{"compound": "wurtzite aluminum nitride", "space_group": "P6_3mc", "system": "complex of substitutional S on the N site and substitutional Zr on the Al site, charge +1, spin 1/2, about Cs symmetry, nucleus: S with 3 Al at 2.20 Å and 1 Zr at 2.44 Å, part of the defect, 2.44 Å from the atom with the most spin", "method": "DD-PBE0 on HSE06 geometries", "quadrupole coupling eQVzz/h of ³³S [MHz]": 2.93, "net spin on the atom (in its Voronoi cell) [electrons]": 0.066}